OFR2 run on SrAuCuGe2 (I-4m2) (remark: doubtful: it includes the strain energy of another functional's geometry) finished: formation energy = -0.44 eV per atom